PdCu2Li2 (space group R-3m), on the lattice of PdCu2Zn2
functional: WC
calculated energy gap: 0.00 eV

NbW2S3Te3 (space group Cm), +2.4% biaxial strain in the (100) plane, other dimensions held
functional: HSE06+D3(BJ)
calculated energy gap: 0.00 eV

Co2Ir2CuRu2 (space group Pm)
functional: PBEsol
calculated energy gap: 0.00 eV

In2O3 (diindium trioxide) (space group Cmc21), (001) biaxial strain, ε = -1.5%
functional: HSE06
calculated energy gap: 2.77 eV
measured: unstrained In2O3 (Ia-3): band gap 2.7 eV

Ga2HfMgN4 (space group P2/m)
functional: HSE06
calculated energy gap: 2.69 eV

LuNi3Si2 (space group P6/mmm)
functional: PBEsol+DMFT
calculated energy gap: 0.00 eV

RhMn3Ag2 (space group Pm)
functional: HSE06
calculated energy gap: 0.00 eV

Cl6CuNa2Sn (space group R3), at 2 gigapascals
functional: HSE06
calculated energy gap: 0.00 eV